Calculated properties

| Compound | Space group | Functional | Relative total energy (Pm phase taken as zero) [meV atom⁻¹] |
|---|---|---|---|
| Si<sub>2</sub>Sn | P6/mmm | GFN1-xTB (tight binding) | 122.1 |